DFT results

Y8Si in P4/mmm, #123 | r2SCAN | enthalpy of formation: 0.0 eV/atom